Simulation summary

Q: What does HSE06+D3 give for an ultrathin sheet of monoclinic Sb2STe2 (space group Pm, No. 6) (2-layer)?
A: The cleaving energy is 0.25 J m⁻².